α-cristobalite SiO2(101) surface with 4.9 single silanol groups per nm², gain peak (mostly the O-H stretch of hydrogen-bonded OH bonded to Si) in the infrared difference spectrum (after less before, reacting groups only, field normal to the surface, 20 cm-1 line width) of the step O-SiMe3* + HfCl4 → O-HfCl3* + SiMe3Cl (earlier: SiMe3(NMe2) binds at O-H and loses NMe2 as HNMe2), 1.6 nm² cell by r2SCAN+rVV10 (remark: such values missed their lab check in r2SCAN+rVV10; the product may have lower forms) => vibrational frequency in the harmonic approximation 3635 cm^-1